First-principles data

HSE06 predicts that Ce on C's site in C (Fd-3m) (charge +2) (remark: from a small supercell, whose images affect the defect strongly) has a minimum principal value of the onsite force-constant tensor Φ_ii of the cerium atom of 33.6 eV/Å², an on-site IFC of Ce (intermediate axis) of 33.6 eV/Å² and an on-site force constant of Ce along the stiffest direction of 84.4 eV/Å².